Calculated properties

Compound  Symmetry  Case  Method  Result  lab value
antiperovskite Sc3InC  -  -  mBEEF  near-Fermi-level density of states (DOS, window half-width ≈ 0.4 eV) 0.225 states/eV per atom  -
IrRhGe2  P21/c  2 + 2 superlattice  DFT-PBEsol  near-Fermi-level density of states (DOS, window half-width ≈ 0.4 eV) 0.501 states/eV per atom  -
Nb2GaC (niobium gallium carbide)  R3m  -  DFT-PBEsol  near-Fermi-level density of states (DOS, window half-width ≈ 0.4 eV) 0.358 states/eV per atom  -
ZrPdPtSiGe  C222  1 + 1 superlattice  BEEF-vdW  near-Fermi-level density of states (DOS, window half-width ≈ 0.4 eV) 0.569 states/eV per atom  -
CsCl-type VRu  -  -  DFT-r2SCAN  near-Fermi-level density of states (DOS, window half-width ≈ 0.4 eV) 1.562 states/eV per atom  -
CMo2  P-3m1  -  rev-vdW-DF2  near-Fermi-level density of states (DOS, window half-width ≈ 0.4 eV) 0.540 states/eV per atom  -
β-NiGa  -  -  DFT-HSE06  near-Fermi-level density of states (DOS, window half-width ≈ 0.4 eV) 0.300 states/eV per atom  -
Ta-Pd compound Ta2Pd  I4/mcm  -  DFT (LDA)  near-Fermi-level density of states (DOS, window half-width ≈ 0.4 eV) 0.863 states/eV per atom  -
MgCdGe2P4  R3m  2 + 2 superlattice  DFT-PBEsol  near-Fermi-level density of states (DOS, window half-width ≈ 0.4 eV) 0.235 states/eV per atom  -
hexagonal WC  -  -  AM05  near-Fermi-level density of states (DOS, window half-width ≈ 0.4 eV) 0.161 states/eV per atom  -
Ni-Ag-In compound NiAgIn4  P4/nbm  1 + 1 superlattice  WC  near-Fermi-level density of states (DOS, window half-width ≈ 0.4 eV) 0.474 states/eV per atom  -
Rh-Ni compound RhNi3  I4/mmm  -  MS0  near-Fermi-level density of states (DOS, window half-width ≈ 0.4 eV) 0.892 states/eV per atom; spin polarization ratio near the Fermi energy -48.14 %; largest local magnetic moment (spin contribution) 0.940 Bohr magnetons  -
Y2Pt4PbGe (yttrium platinum lead germanide)  P-3m1  1 + 1 superlattice  SCAN+rVV10  near-Fermi-level density of states (DOS, window half-width ≈ 0.4 eV) 0.429 states/eV per atom  -
rhombohedral Bi  R-3m  -  DFT-r2SCAN  near-Fermi-level density of states (DOS, window half-width ≈ 0.4 eV) 0.154 states/eV per atom  -
CaPdAlSi (calcium palladium aluminum silicide)  R3m  -  DFT (LDA)  near-Fermi-level density of states (DOS, window half-width ≈ 0.4 eV) 0.449 states/eV per atom  -
W-Mo-Ru-Rh compound WMoRuRh  P4/mmm  2 + 2 superlattice  TM  near-Fermi-level density of states (DOS, window half-width ≈ 0.4 eV) 0.808 states/eV per atom  -
AlGaB2N3Sb  R3m  1 + 1 superlattice  GAM  near-Fermi-level density of states (DOS, window half-width ≈ 0.4 eV) 0.102 states/eV per atom  -
Pd-Au compound PdAu  P-3m1  3 + 3 superlattice  DFT-HSE06  near-Fermi-level density of states (DOS, window half-width ≈ 0.4 eV) 0.499 states/eV per atom  -
RuPtCoNi2Al3  R3m  1 + 1 superlattice  MS0  near-Fermi-level density of states (DOS, window half-width ≈ 0.4 eV) 0.526 states/eV per atom; spin polarization ratio near the Fermi energy -7.94 %; largest local magnetic moment (spin contribution) 1.883 Bohr magnetons  -
VSeS  P-3m1  4 + 4 superlattice  rev-vdW-DF2  near-Fermi-level density of states (DOS, window half-width ≈ 0.4 eV) 0.632 states/eV per atom; spin polarization ratio near the Fermi energy 4.87 %; largest local magnetic moment (spin contribution) 0.560 Bohr magnetons  -
MnFeNi4Si2 (manganese iron nickel silicide)  P4/mmm  -  DFT-PBEsol  near-Fermi-level density of states (DOS, window half-width ≈ 0.4 eV) 0.814 states/eV per atom; spin polarization ratio near the Fermi energy -36.05 %; largest local magnetic moment (spin contribution) 2.895 Bohr magnetons  -
Sc6SiGeS4  Pmmm  1 + 1 superlattice  HSE12+SOC  near-Fermi-level density of states (DOS, window half-width ≈ 0.4 eV) 0.226 states/eV per atom  -
V-Ru-Ir compound V2Ru3Ir3  R-3m  1 + 1 superlattice  SOGGA  near-Fermi-level density of states (DOS, window half-width ≈ 0.4 eV) 0.808 states/eV per atom  -
Hf4GaGe (hafnium gallium germanide)  P4/nbm  1 + 1 superlattice  DFT-r2SCAN  near-Fermi-level density of states (DOS, window half-width ≈ 0.4 eV) 0.658 states/eV per atom  -
Hf-Ag compound HfAg  P4/nmm  -  SCAN  near-Fermi-level density of states (DOS, window half-width ≈ 0.4 eV) 0.488 states/eV per atom  -
Li-Pd-Cu compound LiPdCu6  P4/nmm  2 + 2 superlattice  HSE03+SOC  near-Fermi-level density of states (DOS, window half-width ≈ 0.4 eV) 0.240 states/eV per atom  -
Ir-Co-Pt-Ni compound Ir4CoPtNi2  P-4m2  2 + 2 superlattice  r2SCAN+rVV10  near-Fermi-level density of states (DOS, window half-width ≈ 0.4 eV) 1.169 states/eV per atom  -
AlB2-type NbB2  P6/mmm  -  DFT-HSE06  near-Fermi-level density of states (DOS, window half-width ≈ 0.4 eV) 0.288 states/eV per atom; Voigt–Reuss–Hill shear modulus 222.3 GPa; Hill Young's modulus EH 538.3 GPa; elastic stiffness coefficient c11 638.6 GPa; elastic stiffness coefficient c12 125.3 GPa; elastic stiffness coefficient c13 197.5 GPa  Young's modulus = 630 GPa
Pd-Ag-Al compound Pd2AgAl  P4/mmm  -  SG4  near-Fermi-level density of states (DOS, window half-width ≈ 0.4 eV) 0.298 states/eV per atom  -
BaSrMg2Co2Ga4  P4/mmm  1 + 1 superlattice  HISS  near-Fermi-level density of states (DOS, window half-width ≈ 0.4 eV) 0.469 states/eV per atom  -
Sc2RuCu  Fm-3m  -  DFT-HSE06  near-Fermi-level density of states (DOS, window half-width ≈ 0.4 eV) 0.449 states/eV per atom  -
Cr3Si  Pm-3n  -  DFT (LDA)  near-Fermi-level density of states (DOS, window half-width ≈ 0.4 eV) 0.687 states/eV per atom  -